DFT results

Ti2NiZn [P4mm]; r2SCAN; enthalpy of formation -0.3 eV atom⁻¹